Simulation summary

| Formula | Space group | Functional | Shear modulus (Hill average) [GPa] | Young's modulus (Hill average) [GPa] | Elastic constant C11 [GPa] | Elastic constant C12 [GPa] | Elastic constant C13 [GPa] | Elastic constant C33 [GPa] |
|---|---|---|---|---|---|---|---|---|
| Zr3Mg2 | R-3m | MACE-MPA-0 (machine-learned potential) | 25.96 | 69.45 | 112.4 | 46.67 | 41.92 | 161.5 |